DFT results

| crystal | symmetry | case | theory | volume [Å³/atom] |
|---|---|---|---|---|
| IrIn6 | P4/mmm | +3% (110) biaxial strain | r²SCAN | 24.7 |
| InSiTe2S | C2 | pressure: 2 GPa | r2SCAN+D3(BJ) | 26.5 |
| ZrMn3CoCu | R3m | - | SevenNet-l3i5 (machine-learned potential) | 12.8 |
| CaZnSi2N4 | I-4 | - | SevenNet-0 (machine-learned potential) | 11.6 |